First-principles data

- Rh2CoSi [I4/mmm, tetragonal]: PET-OMat-S (machine-learned potential) volume 12.7 A^3/atom
- Au2AlGaS4 [I222, orthorhombic]: PBEsol+D3 (remark: doubtful: it relaxed to a cell whose proportions differ from the given one's by over 8%) volume 19.4 A^3/atom